Calculated properties

At the r2SCAN+rVV10 level, TcCl3 (R-3m) shows a rigidity modulus of 8.2 GPa, a Young's modulus E of 21.0 GPa, a lateral contraction ratio ν of 0.27, a ρ of 3.39 g cm⁻³, a B of 11.8 GPa and a Ranganathan–Ostoja-Starzewski anisotropy index of 2.7.
According to r2SCAN+rVV10, Au(AsF6)2 (P-1) has a compression modulus of 21 GPa.